- a-Y2O3, one N2 molecule, at rest in the lowest-energy site of one cell, centered 1.73 Å from the nearest atom of the pristine glass, shortest contact N–O 2.33 Å: r²SCAN+rVV10 (remark: a learned potential made the glass; bonds of the glass change) net Bader charge on the molecule -0.23 e, intramolecular bond distance 1.121 Å, maximum displacement magnitude among the glass matrix atoms 1.24 Å, distortion energy of the glass matrix 0.43 eV, residual strain energy after gas removal 0.05 eV
- a-LaAlO3, one H2O molecule, at rest in the lowest-energy site of one cell, centered 2.26 Å from the nearest atom of the pristine glass, shortest contact H–O 1.44 Å: r²SCAN+rVV10 (remark: a learned potential made the glass; for the intact gas, which may also react with the glass; a lower site may be missing) net Bader charge on the molecule -0.11 e, maximum intramolecular bond length d_max 1.040 Å, maximum displacement magnitude among the glass matrix atoms 0.29 Å, distortion energy of the glass matrix 0.91 eV
- a-GeS2, one CH4 molecule, at rest in the lowest-energy site of one cell, centered 3.28 Å from the nearest atom of the pristine glass, shortest contact H–S 2.98 Å: r²SCAN+rVV10 (remark: a learned potential made the glass) net Bader charge on the molecule -0.02 e, maximum intramolecular bond length d_max 1.094 Å, maximum displacement magnitude among the glass matrix atoms 0.13 Å, distortion energy of the glass matrix 0.02 eV
- a-Hf2Si2O5N2, one H2 molecule, at rest in the lowest-energy site of one cell, centered 2.18 Å from the nearest atom of the pristine glass, shortest contact H–Hf 2.20 Å: r²SCAN+rVV10 (remark: a learned potential made the glass) net Bader charge on the molecule 0.00 e, intramolecular bond distance 0.763 Å, maximum displacement magnitude among the glass matrix atoms 0.20 Å, distortion energy of the glass matrix 0.07 eV
- a-TiSi2O6, one triplet O2 molecule, at rest in the lowest-energy site of one cell, centered 2.61 Å from the nearest atom of the pristine glass, shortest contact O–Ti 2.57 Å: r²SCAN+rVV10 (remark: a learned potential made the glass; the search can miss sites where the gas takes an electron or reacts) net Bader charge on the molecule -0.03 e, on-molecule spin as a fraction of the free-molecule spin (S/S_free) 0.98, intramolecular bond distance 1.224 Å, maximum displacement magnitude among the glass matrix atoms 0.13 Å, distortion energy of the glass matrix 0.05 eV
- a-CaMgSi2O6, one N2 molecule, at rest in the lowest-energy site of one cell, centered 2.45 Å from the nearest atom of the pristine glass, shortest contact N–O 2.63 Å: r²SCAN+rVV10 (remark: a learned potential made the glass) net Bader charge on the molecule -0.06 e, intramolecular bond distance 1.113 Å, maximum displacement magnitude among the glass matrix atoms 0.29 Å, distortion energy of the glass matrix 0.17 eV